tetragonal CuAl$_2$ [I4/mcm], Si-C pair (Si on Cu's site and interstitial C), θ-phase, 96 lattice sites per supercell, pair distance 3.22 Å, sharing no host neighbours, C sitting next to 4 Al atoms / r2SCAN meta-GGA / shortest C-Al interatomic distance 1.95 Å